DFT results

| Formula | Space group | Case | lab value | Method | Result |
|---|---|---|---|---|---|
| SeTeZn2 | P3m1 | - | ZnSe0.5Te0.5 (alloy, F-43m): band gap 2.12 eV | HSE | theoretical minimum direct band gap 1.439 eV |
| BPSi2 | I-42d | at 6 GPa | - | DD-r2SCANH | theoretical minimum direct band gap 0.909 eV |
| Cd2HgSSe3Zn | Pmm2 | -1.2% biaxial strain in the (001) plane | - | M06-SX | theoretical minimum direct band gap 1.272 eV |
| Ag2AsPSr2 | P-6m2 | at 4 GPa | - | r2SCAN0 | theoretical minimum direct band gap 1.824 eV |
| downeyite (selenious anhydride) | - | +2.25% shear strain between [110] and [001] | - | GW (G0W0@r2SCAN) | theoretical minimum direct band gap 5.822 eV |
| antifluorite dirubidium telluride | - | - | - | WC | theoretical minimum direct band gap 2.220 eV |
| GeN4SiSr2 | I-4 | - | - | TASK | theoretical minimum direct band gap 4.952 eV |
| Ag2NiO4Pd | P2/m | +2% biaxial strain in the (001) plane | - | r2SCAN+rVV10 | theoretical minimum direct band gap 0.618 eV |
| β-SrCN2 | R-3m | +1.8% shear strain between [11-20] and [0001] | - | HSE | theoretical minimum direct band gap 5.367 eV; ΔE vs. the undeformed cell -0.010 meV atom⁻¹; τ 0.143 GPa |
| Ca2Cu4SeTe3 | Cm | - | - | HSE | theoretical minimum direct band gap 1.609 eV |
| FrCsAt2 | P4/mmm | -0.8% biaxial strain in the (001) plane | - | SCAN0 | theoretical minimum direct band gap 4.604 eV |
| K2TlInBr4 | P2/m | - | - | GW (G0W0@r2SCAN) | theoretical minimum direct band gap 4.635 eV |
| zinc monoselenide | - | at 2 GPa | ZnSe (F-43m): band gap 2.7 eV (p-type) | r2SCAN+D3(BJ) | theoretical minimum direct band gap 2.061 eV |
| Cd3HgSe3Te | P3m1 | - | - | HSE | theoretical minimum direct band gap 0.493 eV |
| KSrRhH6 | F-43m | +1% biaxial strain in the (110) plane | - | RS-DDH | theoretical minimum direct band gap 5.604 eV |
| S2SnSr | Cm | - | - | HSE | theoretical minimum direct band gap 0.884 eV; hole eff. mass (directional harmonic avg.) 0.162 m₀ |